Ta2NbSi2(100) surface [P4/mbm], d_slab = 13.4 Å / GGA-PBEsol / electronic density of states near the Fermi level (within about 0.2 eV): 0.614 states/eV per atom
Ba2Sr2Ca3(001) surface [P-1], d_slab = 17.4 Å / SOGGA / electronic density of states near the Fermi level (within about 0.2 eV): 1.450 states/eV per atom
Co5CuAl6 [Cmmm], (010) surface, 6.1 Å film / vdW-DF2 (remark: doubtful) / electronic density of states near the Fermi level (within about 0.2 eV): 0.530 states/eV per atom
ordered Ta2Ga0.5Al0.5C [P-6m2] / r²SCAN / electronic density of states near the Fermi level (within about 0.2 eV): 0.325 states/eV per atom
InNiSb(110) surface [F-43m], d_slab = 4.4 Å / r²SCAN / electronic density of states near the Fermi level (within about 0.2 eV): 0.536 states/eV per atom
AuCuSn2 [P-3m1], (10-10) surface, 11.0 Å film / r²SCAN / electronic density of states near the Fermi level (within about 0.2 eV): 0.431 states/eV per atom
IrPt(100) surface [P4/nmm], d_slab = 9.6 Å / HISS+SOC / electronic density of states near the Fermi level (within about 0.2 eV): 0.742 states/eV per atom
CoSn, thin (10-10)-oriented layer, roughly 10 angstroms thick / DFT-LDA / electronic density of states near the Fermi level (within about 0.2 eV): 1.111 states/eV per atom
CuAl4 [R-3m], (10-11) surface, 7.3 Å film / r²SCAN (remark: doubtful) / electronic density of states near the Fermi level (within about 0.2 eV): 0.303 states/eV per atom
RuCoNi [C2/m], (100) surface, 10.5 Å film / SOGGA / electronic density of states near the Fermi level (within about 0.2 eV): 1.522 states/eV per atom / degree of spin polarisation around EF: -6.41 % / largest single-site spin moment (m_max): 1.534 Bohr magnetons
BaPt3(10-10) surface [R-3m], d_slab = 5.2 Å / HSE / electronic density of states near the Fermi level (within about 0.2 eV): 0.445 states/eV per atom
YAuSi, thin (001)-oriented layer, around 12 Å in thickness, indices relative to the ordered structure's axes / WC / electronic density of states near the Fermi level (within about 0.2 eV): 0.603 states/eV per atom
WCo3 [Pmmn] / GGA-PBEsol / electronic density of states near the Fermi level (within about 0.2 eV): 0.873 states/eV per atom / degree of spin polarisation around EF: -16.31 % / largest single-site spin moment (m_max): 0.626 Bohr magnetons
Ta5RhPt4(101) surface [P4/mmm], d_slab = 8.3 Å / HSE / electronic density of states near the Fermi level (within about 0.2 eV): 0.658 states/eV per atom
In2Sn7 [P-31m], (10-11) surface, 8.5 Å film / HSE / electronic density of states near the Fermi level (within about 0.2 eV): 0.451 states/eV per atom
Heusler Rh2CuSn(110) surface [Fm-3m], d_slab = 8.7 Å / v2-sregTM / electronic density of states near the Fermi level (within about 0.2 eV): 0.727 states/eV per atom